DFT results

* ordered BaHf0.5Zr0.5O3 (P4/mmm, #123), under uniaxial strain of +1.5% in the [100] direction: PET-OMat-S (machine-learned potential) volume 15.1 Å³/atom